Compound	Case	Functional	Remark	Result
adsorbate-free Si(001)-2×1 with one Sn atom on the nearest crystallographically similar top site not bonded to the site	reaction SiH4(g) → SiH3* + H* (dissociative adsorption) at the two atoms of one dimer (bare Si and bare Si), 2.36 nm² cell	RPBE//r²SCAN+rVV10	not checked against measurements	precursor-state adsorption energy before reaction (negative = bound) 0.06 eV; overall reaction energy, from the separated reactants to the product -1.63 eV
H-covered (0001) surface of 4H-SiC	reaction SiH2Cl2(g) + H* → SiH2Cl* + HCl(g) (exchange with a surface group; the two bonds swap partners) at a surface Si atom, 0.98 nm² cell	r²SCAN+rVV10	not checked against measurements	precursor-state adsorption energy before reaction (negative = bound) -0.20 eV; reaction energy ΔE, separated reactants → separated products 1.15 eV; energy of the adsorbed products relative to the separated reactants, before desorption 0.93 eV; energy of desorption of the gaseous product 0.21 eV